formula  space group  functional  remark  energy of mixing from HgAl2 and CuAl2 in the Fm-3m structure [meV/atom]
CuHgAl4  P4/mmm, No. 123  DFT-LDA  doubtful: it includes the strain energy of another functional's geometry  -3.01